MgZn3Te4 [Pmm2, #25] / r²SCAN / volume 30 Å3/atom
Hf2PdGa [Fm-3m, #225] / PET-MAD-S 1.6 (machine-learned potential) / volume 18 Å3/atom
KMg2InSe2S2 [Fmm2] / r²SCAN / volume 27 Å3/atom
Zr2N [R-3m, #166] / GGA-PBEsol / volume 16 Å3/atom
Rb4ClBr3 [Pm-3m, #221], uniaxial strain ε = +1.2% along [110] / GGA-PBEsol / volume 39 Å3/atom
AgGaSn [Fmmm, #69] / PET-OMat-S (machine-learned potential) / volume 22 Å3/atom
TaNbAsP [Pmm2, #25], -1% isotropic strain within the (001) plane / SevenNet-l3i5 (machine-learned potential) / volume 17 Å3/atom
AuGeAs [R3m, #160] / PET-OMat-S (machine-learned potential) / volume 26 Å3/atom
TiPt2S3Se3 [Cm, #8], -0.75% isotropic strain within the (001) plane / rVV10 / volume 21 Å3/atom
SrCaS6 [P-4] / r2SCAN+D3(BJ) / volume 21 Å3/atom
NaLiSrBr4 [Cm, #8], P = 1 GPa / WC / volume 29 Å3/atom
WPt3 [P63/mmc, #194] / AM05 / volume 15 Å3/atom